Computed values

Within DFT-HSE06, SrPt₂In₂ intermetallic [P2₁/m] is found to have a density of states within about 0.2 eV of the Fermi level of 0.400 states/eV per atom.
A neutral missing Hf atom (v_Hf) in HfZr₃NbN₅ (hafnium zirconium niobium nitride) [I4mm] (cell size N_atoms = 50) was studied in vdW-DF2 (remark: doubtful: the cells may differ in a second way, such as a distortion that only some of them made, so their differences needn't come from the stated change), where its density of states within about 0.4 eV of the Fermi level equals 0.339 states/eV per atom.